Calculated properties

formula	symmetry	case	method	remark	result
HCOOH* → COOH* + H* step on the (0001) facet of Ru precovered with 1.3 DMPD per nm²	-	1.59 nm² cell, dmpd: 2,4-dimethylpentadienyl	RPBE//rev-vdW-DF2	the saddle has no imaginary mode on a rigid slab	activation barrier from the adsorbed reactant 0.54 eV; reverse activation barrier from the separately adsorbed products 1.13 eV
a-InZnO (In:Zn = 1:1)	-	O atom (bonded to 2 In and 2 Zn; 2.81 Å from the defect) at an O vacancy (charge +2; the missing O was bonded to 2 In and 2 Zn; nearest metals In at 2.4 Å, In at 2.7 Å, Zn at 2.7 Å, Zn at 2.7 Å and Zn at 2.7 Å)	r2SCAN	not checked against measurements; a learned potential made the glass; without the cell's charged background, about 0.2 eV higher per unit of positive charge; with the core hole its sign may differ	initial-state O 1s binding-energy shift (relative to its element's mean in the defect-free film) 0.37 eV; initial-state O 1s binding-energy shift (relative to the same atom without the defect) 0.25 eV
bare InN(0001)-2×2 surface with In adatoms	-	reaction NH3(g) → NH2* + H* (dissociative adsorption; NH2 goes to the In rest atom and H to the In adatom) at an adatom and the nearest rest atom (bare In and bare In), 1.30 nm² cell	transition-state theory on r2SCAN+rVV10	this method missed its lab check on barriers; the path was followed in a higher electronic state	log10 of the rate of crossing the barrier in s⁻¹ (from the gas at 1 Torr, per free site, 400 °C) 2.3; log10 of the rate of crossing the barrier in s⁻¹ (from the gas at 1 Torr, per free site, 550 °C) 2.4; log10 of the rate of crossing the barrier in s⁻¹ (from the gas at 1 Torr, per free site, 700 °C) 2.5; log10 of the rate constant of crossing the barrier in s⁻¹ (from the adsorbed state, 400 °C) 2.5; log10 of the rate constant of crossing the barrier in s⁻¹ (from the adsorbed state, 550 °C) 4.3; log10 of the rate constant of crossing the barrier in s⁻¹ (from the adsorbed state, 700 °C) 5.6
TaSi2	P6222	self-supporting film (orientation (0001), thickness 1.09 nm), 5 atomic layers, 300 K, current along [10-10]	r2SCAN	not checked against measurements	ballistic conductance per width (Fermi level shifted by -0.2 eV) 7.07 G₀/nm; ballistic conductance per width (Fermi level shifted by -0.1 eV) 7.86 G₀/nm; ballistic conductance per width (Fermi level shifted by +0.1 eV) 8.21 G₀/nm; ballistic conductance per width (Fermi level shifted by +0.2 eV) 7.51 G₀/nm